With GFN1-xTB (tight binding), we obtain for wurtzite SiGe (P63mc) a relative total energy (I-4m2 phase taken as zero) of 22.77 meV atom⁻¹.

With r²SCAN, we obtain for zinc blende SnGe (remark: doubtful: it includes the strain energy of another functional's geometry) a relative total energy (I-4m2 phase taken as zero) of -237.6 meV atom⁻¹.